| Compound | Case | Theory | Remark | Activation barrier from reactants adsorbed at infinite separation [eV] |
|---|---|---|---|---|
| reaction of adsorbed Mo(C6H6)(CO)3 with adsorbed O to give adsorbed Mo(C6H6)(CO)2 and adsorbed CO2 on Mo(110) pre-covered with 9.1 O atoms per nm² | 1.75 nm² cell | RPBE//rev-vdW-DF2 | the barrier may be far too high, as the path may not begin at the reactant's lowest pose | 4.88 |
| Rh(100) surface reaction H* + AlCl* → HCl* + Al* | - | RPBE//rev-vdW-DF2 | freeing the products takes more than this barrier; only an estimate, as no saddle converged; a reactant or product has no intact minimum | 1.87 |